First-principles data

compound	system	theory	remark	intensity-weighted average harmonic wavenumber [cm⁻¹]	ω<sub>harm</sub> (D in place of H) [cm⁻¹]
bare ruthenium (0001) substrate	band of the antisymmetric deformation of CH3 bonded to C (4 modes per cell) at the reacting site after the step ZnEt2 → ZnEt* + Et*, 1.0 nm² surface cell	r2SCAN+rVV10	such values missed their lab check in r2SCAN+rVV10; the product may have lower forms	1465	1057